Computed values

Crystal; Case; Functional; Remark; Result
a-Al2O3 (7.2 OH/nm²); (ethylcyclopentadienyl)(pyrrolyl)ruthenium adsorbed, surface cell area 1.11 nm²; transition-state theory on r2SCAN+rVV10; "not checked against measurements; one patch of a glass that a learned potential made; the slab has a lower form"; "Arrhenius activation energy of molecular desorption (250 °C) 1.85 eV; log10 of the prefactor of molecular desorption in s⁻¹ (250 °C) 19.0; log10 of the rate constant of molecular desorption in s⁻¹ (150 °C) -3.0; log10 of the rate constant of molecular desorption in s⁻¹ (250 °C) 1.2; log10 of the rate constant of molecular desorption in s⁻¹ (350 °C) 4.1; log10 of the rate constant of molecular desorption in s⁻¹ (450 °C) 6.1"
methylated amorphous SiO2 (a model of SiOCH), with 2.8 Si-CH3 and 1.4 OH per nm²; bis(cyclopentadienyl)cobalt adsorbed, 1.45 nm² cell; transition-state theory on optB88-vdW//r2SCAN+rVV10; "not checked against measurements; one patch of a glass that a learned potential made; the slab may have a lower form"; "Arrhenius activation energy of molecular desorption (250 °C) 0.70 eV; log10 of the rate constant of molecular desorption in s⁻¹ (150 °C) 8.7; log10 of the rate constant of molecular desorption in s⁻¹ (250 °C) 10.3; log10 of the rate constant of molecular desorption in s⁻¹ (350 °C) 11.4; log10 of the rate constant of molecular desorption in s⁻¹ (450 °C) 12.1"
bare W(110); "WCl5 adsorbed on a full inhibitor layer of butanethiol (bound by BuSH → C4H9* + S* + ½ H2; 2.7 per nm²), 1.48 nm² cell"; transition-state theory on r2SCAN+rVV10; "not checked against measurements; it binds more strongly between the inhibitors; the adsorbed precursor is ionized, so this holds only at about one per cell; with estimated vibrations"; "Arrhenius activation energy of molecular desorption (400 °C) 1.39 eV; log10 of the prefactor of molecular desorption in s⁻¹ (400 °C) 17.0; log10 of the rate constant of molecular desorption in s⁻¹ (250 °C) 3.5; log10 of the rate constant of molecular desorption in s⁻¹ (400 °C) 6.5; log10 of the rate constant of molecular desorption in s⁻¹ (550 °C) 8.4"
clean TiN (100) facet; "MoOCl4 adsorbed on a full inhibitor layer of butanethiol (bound by BuSH → C4H9S* + ½ H2; 5.6 per nm²), less one molecule per cell,, surface cell area 1.78 nm²"; transition-state theory on optB88-vdW//r2SCAN+rVV10; "not checked against measurements; it binds more strongly between the inhibitors; rates may be too high at low temperature; the adsorbed precursor is ionized, so this holds only at about one per cell; the reference layer relaxed to a lower form; with estimated vibrations"; "Arrhenius activation energy of molecular desorption (400 °C) 1.19 eV; log10 of the rate constant of molecular desorption in s⁻¹ (250 °C) 5.1; log10 of the rate constant of molecular desorption in s⁻¹ (400 °C) 7.7; log10 of the rate constant of molecular desorption in s⁻¹ (550 °C) 9.3"
clean (0001) surface of ruthenium; "MoO2Cl2 adsorbed on a full inhibitor layer of aniline (bound by aniline → C6H6N* + ½ H2; 1.9 per nm²), less one molecule per cell,, surface cell area 1.57 nm²"; transition-state theory on r2SCAN+rVV10; "not checked against measurements; with estimated vibrations"; "Arrhenius activation energy of molecular desorption (400 °C) 2.99 eV; log10 of the prefactor of molecular desorption in s⁻¹ (400 °C) 17.4; log10 of the rate constant of molecular desorption in s⁻¹ (250 °C) -11.4; log10 of the rate constant of molecular desorption in s⁻¹ (400 °C) -5.0; log10 of the rate constant of molecular desorption in s⁻¹ (550 °C) -0.9"
bare Mo(110); "tetrakis(dimethylamido)molybdenum adsorbed on a full inhibitor layer of acetic acid (bound by AcOH → C2H3O* + O* + ½ H2; 3.9 per nm²), 1.54 nm² cell"; transition-state theory on rev-vdW-DF2//r2SCAN+rVV10; "not checked against measurements; the adsorbed precursor is ionized, so this holds only at about one per cell; with estimated vibrations"; "Arrhenius activation energy of molecular desorption (250 °C) 0.96 eV; log10 of the rate constant of molecular desorption in s⁻¹ (150 °C) 7.2; log10 of the rate constant of molecular desorption in s⁻¹ (250 °C) 9.4; log10 of the rate constant of molecular desorption in s⁻¹ (350 °C) 10.9"
bare Cu(111); butylamine adsorbed, 0.88 nm² cell; transition-state theory on r2SCAN+rVV10; -; "Arrhenius activation energy of molecular desorption (250 °C) 1.14 eV; log10 of the prefactor of molecular desorption in s⁻¹ (250 °C) 17.4; log10 of the rate constant of molecular desorption in s⁻¹ (150 °C) 3.8; log10 of the rate constant of molecular desorption in s⁻¹ (250 °C) 6.5; log10 of the rate constant of molecular desorption in s⁻¹ (350 °C) 8.2; log10 of the rate constant of molecular desorption in s⁻¹ (450 °C) 9.5"
amorphous Si3N4 surface with 4.3 NH2 nm⁻² and 4.3 NH nm⁻²; "RuO4 adsorbed on a full inhibitor layer of butylamine (bound by BuNH2 → C4H11N*; 1.7 per nm²), surface cell area 1.16 nm²"; transition-state theory on r2SCAN+rVV10; "not checked against measurements; one patch of a glass that a learned potential made; the adsorbed precursor is ionized, so this holds only at about one per cell; the slab has a lower form; with estimated vibrations"; "Arrhenius activation energy of molecular desorption (250 °C) 1.15 eV; log10 of the prefactor of molecular desorption in s⁻¹ (250 °C) 15.4; log10 of the rate constant of molecular desorption in s⁻¹ (150 °C) 1.7; log10 of the rate constant of molecular desorption in s⁻¹ (250 °C) 4.3; log10 of the rate constant of molecular desorption in s⁻¹ (350 °C) 6.1"
native cobalt oxide, modelled as wurtzite CoO(0001) with 5.7 bridging OH/nm²; "tricarbonyl(trimethylenemethane)ruthenium adsorbed on a full inhibitor layer of acetylacetone (enol) (bound by Hacac + OH* → C5H7O2* + H2O; 2.8 per nm²), less one molecule per cell,, surface cell area 1.40 nm²"; transition-state theory on optB88-vdW//r2SCAN+rVV10; "not checked against measurements; this method nearly closes the oxide's gap; with estimated vibrations"; "Arrhenius activation energy of molecular desorption (250 °C) 0.67 eV; log10 of the rate constant of molecular desorption in s⁻¹ (150 °C) 9.5; log10 of the rate constant of molecular desorption in s⁻¹ (250 °C) 11.1; log10 of the rate constant of molecular desorption in s⁻¹ (350 °C) 12.1"
amorphous Si2N2O functionalized with NH2 at 1.7/nm², OH at 3.4/nm² and NH at 3.4/nm²; "HfCl4 adsorbed on a full inhibitor layer of (dimethylamino)trimethylsilane (bound by SiMe3(NMe2) + H* → SiC3H9* + C2H7N; 2.5 per nm²), less one molecule per cell,, surface cell area 1.18 nm²"; transition-state theory on rev-vdW-DF2//r2SCAN+rVV10; "not checked against measurements; one patch of a glass that a learned potential made; the slab has a lower form; with estimated vibrations"; "Arrhenius activation energy of molecular desorption (250 °C) 0.78 eV; log10 of the rate constant of molecular desorption in s⁻¹ (150 °C) 9.1; log10 of the rate constant of molecular desorption in s⁻¹ (250 °C) 10.9; log10 of the rate constant of molecular desorption in s⁻¹ (350 °C) 12.1"
a-HfO2 (6.7 OH/nm²); "bis(cyclopentadienyl)dimethylhafnium adsorbed on a full inhibitor layer of (dimethylamino)trimethylsilane (bound by SiMe3(NMe2) + H* → SiC3H9* + C2H7N; 2.5 per nm²), less one molecule per cell,, surface cell area 1.19 nm²"; transition-state theory on HSE06-D3(BJ)//r2SCAN+rVV10; "not checked against measurements; one patch of a glass that a learned potential made; with estimated vibrations"; "Arrhenius activation energy of molecular desorption (250 °C) 1.17 eV; log10 of the rate constant of molecular desorption in s⁻¹ (150 °C) 3.9; log10 of the rate constant of molecular desorption in s⁻¹ (250 °C) 6.6; log10 of the rate constant of molecular desorption in s⁻¹ (350 °C) 8.3"
a-Ta2O5 (4.7 OH/nm²); bis(acetylacetonato)dicarbonylruthenium adsorbed, surface cell area 1.27 nm²; transition-state theory on HSE06-D3(BJ)//r2SCAN+rVV10; "not checked against measurements; crowded by its periodic images; one patch of a glass that a learned potential made; the slab has a lower form"; "Arrhenius activation energy of molecular desorption (250 °C) 1.82 eV; log10 of the rate constant of molecular desorption in s⁻¹ (150 °C) -0.3; log10 of the rate constant of molecular desorption in s⁻¹ (250 °C) 3.8; log10 of the rate constant of molecular desorption in s⁻¹ (350 °C) 6.6; log10 of the rate constant of molecular desorption in s⁻¹ (450 °C) 8.6"
bare Co(0001); (cyclopentadienyl)trimethoxohafnium adsorbed, 0.84 nm² cell; transition-state theory on optB88-vdW//r2SCAN+rVV10; "not checked against measurements; crowded by its periodic images"; "Arrhenius activation energy of molecular desorption (250 °C) 1.65 eV; log10 of the rate constant of molecular desorption in s⁻¹ (150 °C) 1.5; log10 of the rate constant of molecular desorption in s⁻¹ (250 °C) 5.3; log10 of the rate constant of molecular desorption in s⁻¹ (350 °C) 7.8; log10 of the rate constant of molecular desorption in s⁻¹ (450 °C) 9.6"
bare C54-TiSi2(001); "MoCl5 adsorbed on a full inhibitor layer of aniline (bound by aniline → C6H6N* + H*; 4.5 per nm²), 1.57 nm² cell"; transition-state theory on r2SCAN+rVV10; "not checked against measurements; the adsorbed precursor is ionized, so this holds only at about one per cell; the slab has a lower form; with estimated vibrations"; "Arrhenius activation energy of molecular desorption (400 °C) 0.77 eV; log10 of the prefactor of molecular desorption in s⁻¹ (400 °C) 16.8; log10 of the rate constant of molecular desorption in s⁻¹ (250 °C) 9.4; log10 of the rate constant of molecular desorption in s⁻¹ (400 °C) 11.1; log10 of the rate constant of molecular desorption in s⁻¹ (550 °C) 12.1"
native copper oxide modeled as Cu2O(100) with 5.6 bridging OH nm⁻²; "H2O adsorbed on a full inhibitor layer of bis(dimethylamino)dimethylsilane (bound by SiMe2(NMe2)2 + H* → SiC4H12N* + C2H7N; 1.4 per nm²), surface cell area 1.43 nm²"; transition-state theory on rev-vdW-DF2//r2SCAN+rVV10; r2SCAN+rVV10 missed its lab check on layers' densities and losses; "Arrhenius activation energy of molecular desorption (250 °C) 0.44 eV; log10 of the rate constant of molecular desorption in s⁻¹ (150 °C) 10.8; log10 of the rate constant of molecular desorption in s⁻¹ (250 °C) 11.8; log10 of the rate constant of molecular desorption in s⁻¹ (350 °C) 12.5; log10 of the rate constant of molecular desorption in s⁻¹ (450 °C) 12.9"